Calculated properties

[LDA (CP2K, on a learned potential's structure, grid ry: 600, mesh ang: 28, transmission mesh ang: 130)] Σ19(331) GB of Ir decorated with N in interstice 1: specific grain boundary resistance = 0.744 fΩ m²
[BEEF-vdW (Quantum ESPRESSO, free layers: 2, k points: 12, layers: 4)] oxygen on a monolayer of Ir on Ru on Ir(111) at +1% strain: O adatom adsorption energy (1/4 ML) = -1.50 eV, change in surface work function upon adsorption of 1/4 ML = 0.13 eV
[BEEF-vdW (VASP)] O adsorbed on monolayer Pd on Ru(0001) after exposure to 10 L of O₂ at 450 K: Ead of the most recently adsorbed O atoms = -0.62 eV, average E_ads of O = -0.61 eV
[HSE06 (CP2K, on relaxed structures, arrangements: 3)] Ge migration along Si³⁺–O–Si⁴⁺ at the Si(110)/SiO₂ interface (model D, across bridge 28, Si–O–Si angle 158°): reaction energy ΔE for the diffusion step = -0.180 eV
[HSE06+SOC] boron incorporated in the film on the silicon site surrounded by 3 hafnium and 3 silicon atoms (site 1) in sample 4 of silicon contacted with amorphous Hf₀.₅₀Si₀.₅₀: dopant segregation energy referenced to the bulk = -0.93 eV, electron barrier height shift = -0.120 eV
[r²SCAN] Σ3(112) grain boundary in W with F at interstitial site 1, Si at interstitial site 3 and substitutional P at the compressed site, in a 3-fold supercell: ΔE_seg per defect = -0.2 eV, GB excess volume = 1.04 Å
[BEEF-vdW (VASP)] O₂ on Re(0001) capped with one atomic layer of Ru at 1/4 ML O coverage: activation barrier for dissociation of O₂ = 0.00 eV, dissociative adsorption energy of O₂ = -3.82 eV, φ of the starting surface before O₂ is added = 5.33 eV
[r2SCAN (VASP, relaxed)] carbon interstitial at site 3 (1 Ti and 3 Si neighbours) in an amorphous Ti₀.₅₀Si₀.₅₀ contact layer on silicon (sample 1): dopant segregation energy referenced to the bulk = -0.07 eV, electron barrier height shift = 0.017 eV, volume increase due to the dopant = 4.02 Å^3
[PET-MAD (a learned potential)] Si hopping along Si⁰-Si²⁺-O at a thick Si(001)/SiO2 interface, model A (entry 18: Si-Si 2.41 Å, Si-O-Si 135°) at -3.0% strain: reaction energy ΔE for the diffusion step = 0.210 eV
[HSE06+SOC] Ga for Si in plane 1 (site 1, with 1 Ti and 4 Si as neighbours) at a contact of amorphous Ti0.50Si0.50 on Si, sample 23: dopant segregation energy referenced to the bulk = -1.14 eV, electron barrier height shift = 0.118 eV
[HSE06 (VASP, on relaxed structures)] O migration along Si⁰–Si²⁺–O at the Si(001)/SiO₂ interface (model A, entry 20, Si–Si distance 2.36 Å, Si–O–Si angle 139°): defect formation energy E_form, taking the atom in crystalline silicon as the reference = -0.96 eV
[LDA (SIESTA, on a learned potential's structure, basis: double-ζ polarised, mesh ang: 28, reach ang: 12, transmission mesh ang: 130)] Σ17(410) grain boundary in Cu with C at interstitial site 3: specific grain boundary resistance = 0.518 fΩ m²
[r²SCAN] C for Ge in plane 2 (site 2, with 2 Ge and 2 Si as neighbours) at a contact of amorphous Ti0.62(Si,Ge)0.38 on Si0.5Ge0.5, sample 1: volume increase due to the dopant = -17.6 Å^3, residual ΔE after dopant removal = -0.00015 eV, absolute residual ΔV after dopant removal = 0.25 Å^3
[HSE06 (CP2K, on a learned potential's structure)] As migration along Si³⁺–O–Ge (Ge substituting for Si³⁺) at the Si(001)/SiO₂ interface (model B, across bridge 6, Si–O–Si angle 137°): defect formation energy E_form, taking the atom in crystalline silicon as the reference = 4.08 eV
[r2SCAN (our DFT code, on VASP's structure)] Ga for Ge in the film (site 15, with 5 Ti, 2 Ge and 2 Si as neighbours) at a contact of amorphous Ti0.50(Si,Ge)0.50 on Si0.5Ge0.5, wide sample 4: dopant segregation energy referenced to the bulk = -0.55 eV, electron barrier height shift = 0.001 eV
[LDA (SIESTA, on a learned potential's structure, single-ζ)] Mo Σ13(320) GB with substitutional O at the large-volume site and substitutional S at the small-volume site: specific grain boundary resistance = 1.032 fΩ m²
[the mean of r2SCAN and BEEF-vdW] O_ads on Pt(111) covered with one monolayer of Re (strain = +3%): O adatom adsorption energy (1/4 ML) = -3.83 eV, E_ads(O) from 1/4 to 1/2 ML = -3.56 eV, ΔE_ads(O, 1/2 → 1 ML) = -3.13 eV, change in surface work function upon adsorption of 1/4 ML = -0.19 eV, perpendicular O vibrational frequency at 1/4 ML = 457 cm⁻¹, energy to exchange the top two layers with adsorbed oxygen = 0.50 eV/atom
[r²SCAN] P for Si in plane 5 (site 1, with 4 Si as neighbours) at a contact of amorphous Ti0.50Si0.50 on Si, sample 11: volume increase due to the dopant = -0.905 Å^3, residual ΔE after dopant removal = 0.00082 eV, absolute residual ΔV after dopant removal = 0.060 Å^3
[r2SCAN (CP2K, on a learned potential's structure, mesh ang: 28, transmission mesh ang: 130)] (112̄3) grain boundary in ruthenium containing a monovacancy at its compressed site: specific grain boundary resistance = 0.752 fΩ m²
[r2SCAN (VASP, on a learned potential's structure, cutoff ev: 450, mesh ang: 32, semicore: True)] a (11-21) grain boundary in Ru with O in hole 3: ΔE_seg per defect = -0.85 eV
[LDA (Quantum ESPRESSO, on a learned potential's structure)] Ru (101̄3) GB + S interstitial (site #1): ΔE_seg per defect = -0.84 eV, interfacial energy of the grain boundary = 0.27 J m-2
[HSE06 (VASP, on relaxed structures, force limit: 0.015)] phosphorus diffusion via O-Si⁴⁺-O around site 113 (Si-O-Si bond angles of 148° and 147°) in amorphous SiO₂ in the presence of an O vacancy: defect formation energy E_form, taking the atom in crystalline silicon as the reference = 3.21 eV
[the mean of r2SCAN and BEEF-vdW] atomic oxygen on a Fe monolayer on Tc/Fe(110) at a strain of +3%: O adatom adsorption energy (1/4 ML) = -3.46 eV, E_ads(O) from 1/4 to 1/2 ML = -2.33 eV, ΔE_ads(O, 1/2 → 1 ML) = -1.50 eV, change in surface work function upon adsorption of 1/4 ML = 0.50 eV, perpendicular O vibrational frequency at 1/4 ML = 465 cm⁻¹, energy to exchange the top two layers with adsorbed oxygen = -0.14 eV/atom
[r2SCAN (our DFT code, mesh ang: 32)] Σ27(115) Co GB with O_i in cavity 1: ΔE_seg per defect = -1.04 eV, interfacial energy of the grain boundary = 0.17 J m-2
[r²SCAN] Σ13(510) grain boundary in Mo with a vacancy at the tight site: ΔE_seg per defect = -2.94 eV, interfacial energy of the grain boundary = 2.01 J m-2, GB excess volume = 0.218 Å, specific grain boundary resistance = 0.585 fΩ m²
[r²SCAN] a Σ19(331) grain boundary in Rh with O in hole 1: ΔE_seg per defect = -1.54 eV, interfacial energy of the grain boundary = -0.31 J m-2, GB excess volume = 0.641 Å
[r2SCAN (VASP, relaxed, force limit: 0.1, k points: 4)] P substituting for Ge in an amorphous Ti₀.₅₀(Si,Ge)0.50 contact film on Si₀.₅Ge₀.₅ (sample 10, site 11, 6 Ti and 2 Si neighbors): dopant segregation energy referenced to the bulk = -1.39 eV, electron barrier height shift = -0.026 eV, volume increase due to the dopant = -5.75 Å^3
[HSE06 (our DFT code, unrelaxed, spin orbit: False)] Sb substituting for Si in plane 3 (site 1, 4 Si neighbors) at the a-Ti₀.₅₀Si₀.₅₀/Si interface, sample 17: dopant segregation energy referenced to the bulk = -0.25 eV, electron barrier height shift = -0.582 eV
[LDA (SIESTA, on a learned potential's structure, basis: double-ζ polarised)] Σ17(223) grain boundary in Cu with O at interstitial site 1: specific grain boundary resistance = 0.472 fΩ m²
[r2SCAN (VASP, relaxed, mesh: 3)] sulfur diffusion via the Si⁰–Si²⁺–O pathway at the SiO₂/Si(110) interface (model C, entry 10, d(Si–Si) = 2.40 Å, ∠Si–O–Si = 135°): migration barrier = 2.73 eV
[the mean of r2SCAN and BEEF-vdW] O adsorbed on monolayer Mo on W(110) after exposure to 30 L of O₂ at 200 K: Ead of the most recently adsorbed O atoms = -3.26 eV, average E_ads of O = -3.83 eV
[r²SCAN] B for Ge in the film (site 11, with 6 Ti and 2 Si as neighbours) at a contact of amorphous Ti0.50(Si,Ge)0.50 on Si0.5Ge0.5, sample 10: volume increase due to the dopant = -10.8 Å^3, residual ΔE after dopant removal = 0.25 eV, absolute residual ΔV after dopant removal = 2.4 Å^3